Q: What does r²SCAN give for the (101) SmNi2B2C surface (space group I4/mmm, no. 139) (spin-restricted)?
A: The workfunction is 2.46 eV.

Q: What does r²SCAN give for the (110) YNiZnSi2 surface (space group I-4m2, no. 119) (spin-restricted)?
A: The workfunction is 4.14 eV.

Task: estimate the r²SCAN result for the (0001) shandite-type Ni3In2Se2 surface (spin-restricted).
Answer: workfunction 4.67 eV

Task: estimate the r²SCAN result for the (11-22) LaSi2 surface (space group P6/mmm, no. 191).
Answer: workfunction 3.55 eV

Task: estimate the r²SCAN result for the (010) surface of Zr2NbAl (space group Cmcm).
Answer: workfunction 4.52 eV

Task: estimate the r²SCAN result for the (01-12) Pt7Al3O6 surface (space group P-3m1, no. 164).
Answer: workfunction 5.22 eV

Q: What does r²SCAN give for the (102) surface of BaSrAg2O4 (space group P4/mmm)?
A: The workfunction is 4.32 eV.

Q: What does r²SCAN give for the (100) LiRhPdSb surface (space group P4/nmm, no. 129)?
A: The workfunction is 4.04 eV.

Q: What does r²SCAN give for the (001) Ti2MoCu surface (space group P4/nmm, no. 129)?
A: The workfunction is 3.32 eV.

Q: What does r²SCAN give for the (001) surface of La5Ni4C4 (space group I-4m2)?
A: The workfunction is 2.88 eV.

Task: estimate the r²SCAN result for the (0001) ordered Ba0.25Sr0.75BeSi surface (space group P-3m1, no. 164).
Answer: workfunction 1.69 eV

Q: What does r²SCAN+rVV10 give for the (100) HgSe2 surface (space group Pa-3, no. 205)?
A: The workfunction is 4.91 eV.